Computed values

fluorine out-diffusion at the Si-terminated C49-TiSi₂(021) surface, axes a < c < b, 1.2 F atoms/nm², from its most stable site 2.37 to 4.73 Å deep to that up to 2.37 Å deep by r²SCAN+rVV10 on rescaled rev-vdW-DF2 geometries (remark: not checked against measurements; the real surface would probably be partly covered by its own adatoms; metastable, as a structure with a displaced host atom lies lower; a lower route may have been missed) -> overall ΔE‡ (no ZPE correction) 0.01 eV